First-principles data

Task: estimate the SevenNet-l3i5 (machine-learned potential) result for AlCd₂O₄ [No. 139].
Answer: bulk modulus 154 GPa

Q: What does MACE-MPA-0 (machine-learned potential) give for CuThSbO [No. 129]?
A: The bulk modulus is 104 GPa.

Q: What does MACE-MPA-0 (machine-learned potential) give for Sc₃Ca₂Se₆ [No. 12]?
A: The bulk modulus is 46 GPa.

Task: estimate the PBEsol result for GaBa₂O₃Br [No. 129] (remark: doubtful: the cell is unstable against strain in DFT).
Answer: bulk modulus 44 GPa

Task: estimate the SevenNet-0 (machine-learned potential) result for GaAuPdBa [No. 160].
Answer: bulk modulus 57 GPa

Q: What does rev-vdW-DF2 give for AlSe₂ [No. 2] (lattice fixed to that of AlS₂)?
A: The bulk modulus is 50 GPa.

Task: estimate the r2SCAN result for Ti4C2TeSe [P-6m2] (on the lattice of Zr4C2TeSe).
Answer: bulk modulus 51 GPa

Q: What does PBEsol give for P4Te3 [R-3m] (remark: doubtful: it relaxed to a cell whose proportions differ from the given one's by over 8%)?
A: The bulk modulus is 66 GPa.

Task: estimate the MACE-MPA-0 (machine-learned potential) result for RuPd₂ZrSi₄ [No. 6].
Answer: bulk modulus 134 GPa

Task: estimate the PET-OMat-S+D3(BJ) (machine-learned potential) result for GeGaPSe [No. 156].
Answer: bulk modulus 40 GPa

Q: What does SevenNet-l3i5 (machine-learned potential) give for Pt₈Co₃ [No. 12]?
A: The bulk modulus is 234 GPa.

Task: estimate the PET-MAD-S 1.6 (machine-learned potential) result for CdSnMg₂S₄ [No. 12] (lattice fixed to that of Mg₂SnCdSe₄).
Answer: bulk modulus 38 GPa